Calculated properties

1. gaseous imidazole, N atom (bonded to 2 C), free gas-phase molecule: all-electron r2SCAN ΔSCF on r2SCAN+rVV10 geometries ΔBE(N 1s) vs. gas-phase NH3 (reference N bonded to 3 H) -1.18 eV
2. bare Ir(111) substrate, ordered monolayer of the phosphonic acid C8H19O3P (R-PO(OH)2 → RPO3* + H2, R = octyl), molecules packed at 4.49 per nm², 2 to a cell: optB88-vdW on rev-vdW-DF2 geometries (remark: not checked against measurements; noisy by about 0.05 eV) bare-surface work function Φ_0 5.77 eV
3. 3C-SiC (F-43m), Ag on Si's site, net spin 2 μB at charge +1 and 3 μB at charge 0: DD-r2SCAN ΔQ (+1/0) 0.56 amu^½ Å, largest atomic displacement between the +1 and 0 charge states 0.04 angstrom
4. Si-H bond scission in Si(SiH3)F2-H by OH⁻ and N(CH3)4⁺ in aqueous solution (model of silicon), 1 M pre-complexed etchant, +3 explicit H2O, associative route: PBE0-D3(BJ)/SMD//B3LYP-D4 (remark: this method missed its lab check; in ωB97M-V/SMD it lies below a neighboring minimum, so is no barrier from that side) ΔG(separated reactants → TS3) at 25 °C with 2 H transfers in TS3 -7.4 kJ mol⁻¹
5. amorphous In-Zn mixed oxide with a molar In-to-Zn ratio of 2:1, In atom (bonded to 5 O; 2.97 Å from the defect) at interstitial H (charge -1; as H on metal; nearest metals Zn at 1.7 Å, In at 2.1 Å, In at 2.2 Å, In at 3.0 Å and In at 3.0 Å): DFT (r2SCAN) (remark: such values missed their lab check, which had only other elements; a learned potential made the glass; usually not the lowest form at this charge; the sign means little, as η is near 1) quadrupole coupling constant C_Q of ¹¹⁵In -152 MHz, electric-field-gradient (EFG) asymmetry η 0.98
6. fluorinated wurtzite ZnO(10-10), with 11.9 F per nm², ligand transfer F* + SiI4 → I* + SiFI3, which hands I to a top Zn atom (originally bonded to 4 F and 1 O), 1.34 nm² cell: HSE06-D3(BJ)//r2SCAN+rVV10 (remark: r2SCAN+rVV10 missed its lab check on barriers; the surface is metastable, as it has a lower form) barrier height measured from the adsorbed state 0.31 eV, transition-state energy vs. reactants at infinite separation -0.54 eV, reverse barrier from the adsorbed products 1.59 eV, overall energy barrier, desorption included (largest energy rise from any state to any later state) 0.76 eV
7. a free-standing (001) film of 6 cation layers cut from monoclinic (P21/c) ZrO2, 2×1 cell, bare, doped with 2 Al for Zr and 1 O vacancy per 54 Å² cell, dopants in the outermost cation layer: r2SCAN on r2SCAN+rVV10 geometries (remark: the same calculation in r2SCAN+rVV10 missed its lab check; the doped film is only metastable with the dopants in the middle) energy change on moving Al from the slab center to the given site (negative if downhill) -0.819 eV per Al
8. gaseous MoH2Cl2: r2SCAN-D4//ωB97X-D3(BJ) (remark: the singlet is spin-contaminated, so the true gap may be twice this) ΔE_ST (singlet minus triplet) 39.8 kJ mol⁻¹
9. Si(OH)3-NHSi(NH2)3 + HF reaction in water (Si–N bond breaking, silicon nitride cluster model), 3 extra explicit H2O, [etchant] = 1 M, associative pathway: PBE0-D3(BJ)/SMD//B3LYP-D4 (remark: this method missed its lab check) free energy of the pre-reaction complex with respect to the isolated reactants at 25 °C -18.8 kJ mol⁻¹, activation free energy from the separated reactants to the first transition state (Si–F bond formation) at 25 °C 38.1 kJ mol⁻¹, ΔG_IM relative to the sum of the isolated reactants (adduct intermediate, T = 25 °C) -10.7 kJ mol⁻¹, free energy of the second transition state (Si–N bond breaking) relative to the isolated reactants at 25 °C -5.7 kJ mol⁻¹, relative Gibbs energy of the post-reaction complex (25 °C, separated reactants as zero) -36.1 kJ mol⁻¹
10. an O vacancy holding one H in amorphous In-Si oxide (In:Si = 14:1), mean over sites: HSE06 + transition-state theory with r2SCAN prefactors (remark: a learned potential made the glass; not checked against measurements; in r2SCAN it would probably ionise first at some sites) log10 rate constant (s⁻¹) at 100 °C for M–H → M′–H transfer over the lowest barrier, q = +1 -7.3, log10 rate constant (s⁻¹) at 250 °C for M–H → M′–H transfer over the lowest barrier, q = +1 -1.5, log10 rate constant (s⁻¹) at 400 °C for M–H → M′–H transfer over the lowest barrier, q = +1 1.7
11. the gas-phase dissociative electron attachment e⁻ + Mg(OH)(dmap) → Mg(dmap) + OH⁻, dmap: 1-dimethylamino-2-propoxo: ωB97M-V//ωB97X-D3(BJ) (remark: not checked against measurements) 0 K thermochemical limit for the reaction 3.29 eV
12. amorphous phase of ZrSiO4, one H2 molecule, most stable site in a single supercell, center 2.33 Å from the nearest unperturbed host atom, shortest guest–host distance d(H–O) = 2.07 Å: r2SCAN+rVV10 (remark: not checked against measurements; a learned potential made the glass) E_sol (vs. free gas, < 0 if bound) -0.06 eV, ZPE correction to the solution energy 0.12 eV
13. a Ga vacancy with added 2 H near the interface of Al2O3 on GaN(0001), 3.4 Å into the GaN from interface 1, the Ga face, (0001), of GaN against Al2O3: DFT (r2SCAN) (remark: one site in one model; this method missed its lab check) N-H bond length, charge state -1 1.027 angstrom, harmonic N-H stretch frequency at charge -1 3319 cm⁻¹, anharmonically corrected N-H stretching frequency, q = -1 3140 cm⁻¹, harmonic vibrational frequency of the N-D stretch, charge -1 2425 cm⁻¹, anharmonic N-D stretch wavenumber at charge state -1 2329 cm⁻¹
14. α-cristobalite SiO2(101) with 4.9 single silanols per nm², reaction O-SiMe2(OMe)* + O3 → O-SiMe(OMe)(OOOMe)* (oxidant's insertion; following O-H* + SiMe2(OMe)2 → O-SiMe2(OMe)* + MeOH; the grafted Si is bonded to one O of the surface), 1.63 nm² cell: r2SCAN+rVV10 net Bader charge of the reacting Si atom at the saddle point 3.11 e, net Bader charge of the reacting C atom at the saddle point -0.47 e
15. the aqueous reaction NH2OH + H16Si10 (SMILES [SiH2]1[SiH]2[SiH2][SiH]3[SiH2][SiH]1[SiH2][SiH]([SiH2]2)[SiH2]3) → H19NOSi10 (SMILES NO[SiH2][SiH]1[SiH2][SiH]2[SiH2][SiH2][SiH2][SiH]([SiH2]1)[SiH2]2), undissociated molecules at 1 mol/L in pure water, no explicit solvent: ωB97M-V/SMD//B3LYP-D4 (remark: checked against only a few measurements) Gibbs free energy change for the reaction at 25 °C -22.8 kJ mol⁻¹, change in electronic energy on reaction -56.8 kJ mol⁻¹
16. bare Al(111) substrate, ordered monolayer of the thiol C7H8S (R-SH → RS* + ½ H2, R = benzyl): rev-vdW-DF2 (remark: this kind of calculation missed its lab check) coverage Γ of lowest E per molecule (tested at 3.63, 4.15 and 4.84) 3.63 molecules/nm²
17. α-Al2O3 (R-3c), C on Al's site: DFT (r2SCAN) (remark: this charge state isn't settled) nearest-neighbour C–O distance, charge state -1 1.50 angstrom, off-center distance of the C dopant, charge state -1 1.43 angstrom
18. amorphous HfO2 with 6.7 OH per nm², reaction O-H* + HfCp(NMe2)3 → O-Hf(C5H5)(NMe2)2* + HNMe2 (first ligand exchange), 1.19 nm² cell: rev-vdW-DF2//r2SCAN+rVV10 (remark: r2SCAN+rVV10 missed its lab check on barriers; no saddle was found; one patch of a glass that a learned potential made; the barrier from the intact adsorbed state is unknown) overall activation energy (maximum energy increase from any state to any later state, including desorption) 0.53 eV
19. cubic boron nitride (F-43m), defect pair of a Mg dopant on a B site and a Si dopant on a B site (Mg_B–Si_B), charge +1, spin 1/2, about Cs symmetry, nucleus: N with 3 B at 1.53 to 1.54 Å and 1 Mg at 1.84 Å, with the most spin: DD-PBE0 on HSE06 geometries a_iso(¹⁴N) 27.2 MHz, ¹⁴N anisotropic hyperfine constant b (A∥ = a + 2b) 26.4 MHz, ¹⁴N quadrupole coupling constant e²qQ/h 1.24 MHz, integrated spin magnetization in the atom's Voronoi volume 0.463 electrons
20. SiO2/4H-SiC(11-20), C atom (bonded to 4 Si at 1.81 to 1.91 Å; bonded to the added Si; 2.3 Å into the 4H-SiC from the interface) at Si on C's site (charge +2; 2.6 Å into the 4H-SiC from the interface) in a stack: PBEsol ΔSCF on HSE06 geometries (remark: atoms' shifts narrowly missed their lab check; one small model of the interface; includes a wider rearrangement of the stack; atoms move off their sites) screening contribution to the C 1s binding-energy shift, referenced to the average peak position inside the 4H-SiC without the defect -0.03 eV
21. NiSi (Pnma), free-standing 1.11 nm thick (001) film, 16 atomic layers, both faces Si-terminated and cut 0.59 Å above the next Ni layer, with 5.9 N atoms/nm² adsorbed in an ordered layer on the top face: DFT (r2SCAN) (remark: not checked against measurements) energy of adsorption per nitrogen atom from 1/2 N2, negative when bound, neglecting zero-point vibrations -0.14 eV
22. bare Ni(111), ordered monolayer of the carboxylic acid C7HF5O2 (R-COOH → RCOO* + ½ H2, R = pentafluorophenyl), 2.75 molecules per nm², 1 per cell: rev-vdW-DF2 (remark: this kind of calculation missed its lab check) height of the monolayer's topmost atom above that of the uncoated surface, excluding hydrogen atoms 8.2 angstrom
23. an N vacancy with added Cl near the interface of Si2N2O on Si(001), 0.2 Å into the Si from interface 1: HISS (remark: one site in one model; the defect moves or rebonds away from this site; not checked against measurements) reaction energy ΔE for passivation with a reservoir of Cl2 molecules (Fermi level in the middle of the silicon band gap, negative when exothermic) -0.87 eV, energy of passivation by HCl with elimination of 1/2 H2 (E_F midway between the Si VBM and CBM, negative if exothermic) 0.15 eV
24. the gas-phase dissociative ionization e⁻ + ZrCl3(dmae) → ZrCl2(dmae)⁺ + Cl + 2 e⁻, dmae: 2-dimethylaminoethoxo: r2SCAN-D4//ωB97X-D3(BJ) (remark: not checked against measurements) 0 K thermochemical limit for the reaction 10.62 eV